First-principles data

Q: What does GGA-PBEsol give for diffusion of the pair of substitutional Co and a vacancy on Ru sites in bulk CsCl-type RuAl (remark: not checked against measurements)?
A: The migration energy (E<sub>m</sub>) is 2.26 eV.

Task: estimate the optB86b-vdW on r²SCAN geometries result for lanthanum diffusion by exchange with a vacancy in Nb<sub>2</sub>N (P-31m, no. 162) (occupying the Nb lattice site, associated with a missing Nb atom) (remark: not checked against measurements; activation energies built on it missed their lab check).
Answer: migration energy in the (001) plane 3.89 eV, upper bound on the 3D migration barrier 4.13 eV and E<sub>saddle</sub>,max (solute hops) − E<sub>min</sub> (solute–vacancy pair) 3.89 eV

Q: What does GGA-PBEsol give for germanium diffusing interstitially in monoclinic ZrO<sub>2</sub> (P2<sub>1</sub>/c, no. 14) (path: the lowest for long-range travel within one plane, charge 0) (remark: not checked against measurements)?
A: The barrier height for migration is 2.76 eV.

Q: What does r²SCAN give for interstitial C hopping along the (101) twin boundary in MnP-type NiSi (remark: not checked against measurements; some host atoms leave their sites in the lowest form)?
A: The [010] migration barrier is 1.19 eV, the [-101] migration barrier is 1.35 eV, the migration barrier along the easiest direction, referenced to bulk is 0.17 eV and the migration barrier in the easiest direction minus the bulk's, plus the segregation energy is -1.29 eV.